First-principles data

compound & space group & case & theory & result \\
\hline
Rb4HCl3 & Cmmm & at 8 GPa & GGA-PBEsol & lowest optical phonon at the zone centre (negative if imaginary) -25.64 cm⁻¹; mean electronic relative permittivity 2.840; long-wavelength refractive index (mean over directions) 1.685 \\
trigonal Al2P & No. 164 & - & HSE & lowest optical phonon at the zone centre (negative if imaginary) 107.5 cm⁻¹ \\
triclinic GaTeH & No. 2 & - & DFT-LDA & lowest optical phonon at the zone centre (negative if imaginary) 46.35 cm⁻¹ \\
L12 Pt3Sn & Pm-3m & -2% biaxial strain in the (001) plane & PET-OMat-S (machine-learned potential) & lowest optical phonon at the zone centre (negative if imaginary) 76.88 cm⁻¹ \\
trigonal TiWAu & No. 164 & - & GGA-PBEsol & lowest optical phonon at the zone centre (negative if imaginary) 84.58 cm⁻¹; resistivity from phonons at 300 K (in the basal plane) 60.62 μΩ cm; resistivity from phonons at 300 K (along c) 36.61 μΩ cm; electron-phonon coupling constant λ 0.558; electrons' mean free path at 300 K 2.903 nm \\
tetragonal Zr3HfCN3 & No. 107 & - & MACE-MPA-0 (machine-learned potential) & lowest optical phonon at the zone centre (negative if imaginary) 131.3 cm⁻¹ \\
trigonal Ga3Al3Sb4As2 & No. 156 & - & PET-OMat-S (machine-learned potential) & lowest optical phonon at the zone centre (negative if imaginary) 30.78 cm⁻¹; mean lattice thermal conductivity at 300 K 18.42 W/(m K); lattice thermal conductivity across the c axis at 300 K 20.85 W/(m K); lattice thermal conductivity along the c axis at 300 K 13.57 W/(m K); mean lattice thermal conductivity at 300 K with a single isotope of each element 18.68 W/(m K) \\
rhombohedral TiSnPtS6 & No. 146 & - & PET-MAD-S 1.6+D3(BJ) (machine-learned potential) & lowest optical phonon at the zone centre (negative if imaginary) 58.27 cm⁻¹ \\
orthorhombic ordered ScSb0.2P0.8 & No. 71 & - & MACE-MPA-0 (machine-learned potential) & lowest optical phonon at the zone centre (negative if imaginary) 83.22 cm⁻¹ \\
RhPt2Sn & P4/mmm & -1.2% uniaxial strain along [110] & r²SCAN & lowest optical phonon at the zone centre (negative if imaginary) 97.30 cm⁻¹ \\
tetragonal AlBN2 & No. 115 & +1.5% biaxial strain parallel to (110), zero out-of-plane strain & GGA-PBEsol & lowest optical phonon at the zone centre (negative if imaginary) 416.1 cm⁻¹ \\
tetragonal Tl4BiSb3 & No. 139 & in the In4BiSb3 lattice & r2SCAN+D3(BJ) & lowest optical phonon at the zone centre (negative if imaginary) -93.95 cm⁻¹ \\